Task: estimate the LDA on r2SCAN+rVV10 geometries result for a freestanding (110)-oriented monoclinic HfO2 (P21/c) thin film with a thickness of 8 cation layers (H2O uptake: 4 per 38 Å² per face) (remark: not checked against measurements; some molecules are loosely bound and turn easily; sensitive to the arrangement of H).
Answer: absolute vacuum-level difference between the two surfaces 0.01 eV